Computed values

rev-vdW-DF2 run on Pt(MeCp)Me3 adsorbed on bare Ta(110), coverage 0.81 per nm², intact (remark: partly dissociated, with a bond stretched by over 18%; at best metastable, as a reacted form is lower in r2SCAN+rVV10) finished: shortest bond from adsorbate Pt to surface Ta = 2.69 Å